{"compound": "Cd6S5Te", "space_group": "C2", "system": "(100) surface, 12.6 Å film", "method": "DFT (r2SCAN)", "mean NN distance [angstrom]": 2.528, "height difference between the highest and lowest nuclei in the film [angstrom]": 10.90, "closest atom–atom distance [angstrom]": 2.465}
{"compound": "Cd6Se5Te", "space_group": "P31m, No. 157", "system": "(10-10) face, 19.6 Å thick", "method": "DFT (r2SCAN)", "mean NN distance [angstrom]": 2.646, "height difference between the highest and lowest nuclei in the film [angstrom]": 18.00, "closest atom–atom distance [angstrom]": 2.568}
{"compound": "HfZrSSe3", "space_group": "Cm, No. 8", "system": "freestanding sheet, number of layers: 2", "method": "r²SCAN+D3(BJ)", "mean NN distance [angstrom]": 2.608, "vertical distance between the top and bottom atoms [angstrom]": 9.332, "mean interlayer spacing ⟨d⟩ [angstrom]": 6.154}
{"compound": "WSb2S", "space_group": "C2/m, No. 12", "system": "(110) face, 12.5 Å thick", "method": "DFT (r2SCAN)", "mean NN distance [angstrom]": 2.566, "height difference between the highest and lowest nuclei in the film [angstrom]": 12.15, "closest atom–atom distance [angstrom]": 2.244}